First-principles data

- CaYAuSn (110) surface in F-43m, 12.9 Å film: optB88-vdW (remark: doubtful: it includes the strain energy of another functional's geometry) surface energy γ 0.8 J/m²
- MnC2O6 in R-3: HISS computed E_gap 3.9 eV
- Si8Ge5Sn3 in P3m1, manganese-for-silicon substitution (MnSi) (site 5 of 8), 1 in 24: rev-vdW-DF2 (remark: doubtful: the moment doesn't fit the electron count, so bands are partly filled on this k-mesh) net spin magnetic moment per cell 3.502 Bohr magnetons, largest on-site spin moment 3.310 Bohr magnetons
- Tl2ZrF6 in P-3m1, (10-10) surface, 15.8 Å film: r2SCAN meta-GGA valence band maximum below the vacuum level 7.4 eV
- Ta2VO6 in C2/m: GGA-PBEsol ΔH_f -2.6 eV atom⁻¹
- Sr2AgGa4Ge3 in C222: DFT-LDA mean density of states in a window of roughly ±0.4 eV centred on E_F 0.310 states/eV per atom
- BeCdZn2S4 in Cm, selenium-for-sulfur substitution (SeS) (site 1 of 8), 1 in 16: TM (remark: doubtful: it includes the strain energy of another functional's geometry) ΔE_sub 0.4 eV
- Fe (0001) surface in R-3m, 19.3 Å film: r2SCAN meta-GGA electron work function 5.2 eV; vs experimental value: Fe (α): work function 4.5 eV (polycrystal, from Richardson plot, thermionic emission)
- Hf6MoAl in I4/mmm, (100) surface, 11.3 Å film: HSEsol mean density of states in a window of roughly ±0.2 eV centred on E_F 0.643 states/eV per atom
- MnAuO3 in P21/m, neutral O vacancy (next to 1 Au and 2 Mn), 30-atom cell: r2SCAN meta-GGA (remark: not the ground state) mean outward NN displacement Δr around the defect -0.125 Å, max. displacement of host atoms 0.453 Å
- Sr2PtPd3 in R-3m, neutral Pt vacancy, 24-atom cell: r2SCAN meta-GGA mean density of states in a window of roughly ±0.4 eV centred on E_F 0.392 states/eV per atom
- Ba2Y2O5 in C2/m: r2SCAN meta-GGA electron effective mass 0.71 m₀
- TiNb4 (001) surface in C2/m, 8.3 Å film: N12 mean density of states in a window of roughly ±0.2 eV centred on E_F 1.560 states/eV per atom
- InGaWO6 in P-42_1m: r2SCAN meta-GGA hole effective mass m_h* harmonically averaged over directions 1.880 m₀
- Fe3Al2Si3 in P-1, lithium-for-aluminum substitution (LiAl) (15-fold site), 1 in 8: r2SCAN meta-GGA lattice parameter along the a axis 4.552 Å, b 6.269 Å, c-axis length 7.420 Å, mean dopant–neighbour distance over the 15 closest atoms 2.763 Å, change in cell volume per atom 0.159 %
- Ni6CuAgSnPb11 in Pm: SOGGA mean density of states in a window of roughly ±0.4 eV centred on E_F 0.522 states/eV per atom
- Ga2AlP2Sb in Cm: GGA-PBEsol G_Hill 42.09 GPa, Young's modulus (Voigt–Reuss–Hill average) 105.8 GPa, Poisson's ratio (Hill) 0.257, Vickers hardness predicted by an empirical model 6.356 GPa, polycrystalline longitudinal elastic wave velocity v_l 5.491 km s⁻¹
- Y4Au3Al in Pmm2, neutral vacant aluminum site (VAl), 32-atom cell, from the pure elements: r²SCAN+SOC (remark: doubtful: it includes the strain energy of another functional's geometry) formation energy E_f 1.4 eV
- Ti2Pt9In in P4/mmm, neutral indium on the platinum site (InPt) (site 2 of 4), 24-atom cell: r2SCAN meta-GGA mean outward NN displacement Δr around the defect 0.047 Å, max. displacement of host atoms 0.133 Å
- MgHg2S3 (100) surface in Cmc2_1, 18.4 Å film: r2SCAN meta-GGA electron affinity 4.6 eV
- Ca2SF2, (11-20)-oriented film, about 10 Å thick (on the ordered crystal's own axes): GGA-PBEsol valence band maximum below the vacuum level 4.6 eV
- In4AlAs5 in I-4, (100) surface, 19.0 Å film: BEEF-vdW computed E_gap 0.9 eV
- LaInO3 in Imma: AM05 (remark: doubtful: it includes the strain energy of another functional's geometry) ΔH_f -2.5 eV atom⁻¹
- LiLaO2 in P4/nmm: r2SCAN meta-GGA volume 14 Å3/atom